Computed values

| Compound | Space group | Case | Method | Remark | Result | experiment |
|---|---|---|---|---|---|---|
| ordered CdSe0.75Te0.25 | #156 | - | DFT (PBE) | - | lattice constant a 4.460 Å; lattice parameter c 14.57 Å | - |
| ordered Ta0.5Nb0.5P(110) surface | #25 | 3.5 Å thick film | DFT (PBEsol) | - | surface formation energy 2.5 J/m² | - |
| InGa2N3 | #8 | - | DFT (PBE) | - | me* 0.08 m₀ | - |
| Nb2WMoSe8 | #25 | point defect Br_{Se} (site 2 of 4), 1/16 substitution | r²SCAN+rVV10 | - | D(E) averaged from about 0.4 eV below to about 0.4 eV above EF 0.281 states/eV per atom | - |
| ordered Bi2S1.5Se1.5 | #6 | two-dimensional (2D) nanosheet, thickness of 2 layers | PBE0@PBE | doubtful | E_vac − E_VBM 6.1 eV | - |
| ordered Ge0.5Si0.5O2(100) surface | #31 | 8.3 Å thick film | DFT (r2SCAN) | - | electron affinity (EA) 5.2 eV | - |
| fcc Ba(111) surface | - | 10.7 Å thick film | MS2 | - | calculated electronic band gap 0.0 eV | bulk Ba (phase not stated): band gap 0 eV (metallic, no gap) |
| TaMoN2 | #164 | - | PET-OMat-S (machine-learned potential) | - | c44 269.0 GPa; Poisson's ratio (Hill) 0.250; longitudinal sound velocity vl (polycrystalline) 7.129 km s⁻¹; polycrystalline transverse sound velocity 4.118 km s⁻¹; θD from elastic constants 622.2 K | - |
| CoCu3 | #225 | - | DFT (r2SCAN) | - | magnetic moment 0.5 Bohr magnetons per atom | - |
| BiSb3Se2Te4 | #6 | - | PBE+D3(BJ) | - | lattice constant a 7.319 Å; b 4.221 Å; lattice parameter c 10.06 Å; density 6.847 g cm⁻³; average nearest-neighbour interatomic distance 2.948 Å; β (conventional cell) 104.0 ° | - |
| ZnSnAsP | #9 | - | MACE-MPA-0+D3(BJ) (machine-learned potential) | - | bulk modulus K 75 GPa | - |
| PdZnAl | #216 | - | DFT (PBEsol) | - | ΔEf -0.4 eV atom⁻¹ | - |
| LuPd3(111) surface | #221 | 9.3 Å thick film | DFT (PBE) | - | D(E) averaged from about 0.2 eV below to about 0.2 eV above EF 0.539 states/eV per atom | - |
| AuCu3-type LaTl3 | - | - | vdW-DF-cx | - | D(E) averaged from about 0.4 eV below to about 0.4 eV above EF 0.403 states/eV per atom | - |
| Mg2ZnS3(11-20) surface | #164 | 9.1 Å thick film | HSE06@PBE | - | E_vac − E_VBM 5.7 eV | - |
| SnPb2CdZnSe5 | #8 | - | AM05 | - | me* 0.18 m₀ | - |